Computed values

wurtzite GaN (space group P63mc), Sc on Ga's site next to a vacancy of Ga, charge 0, spin 3/2, about Cs symmetry, nucleus: Ga with 4 N at 1.93 to 1.94 Å, 1.94 Å from the atom with the most spin, mean of 2 alike / PBEsol on HSE06 geometries (remark: the isotropic part lacks core polarization) / gallium-69 contact hyperfine constant: -27.6 MHz / axial hyperfine coupling constant b of ⁶⁹Ga (with A∥ = a + 2b): 1.25 MHz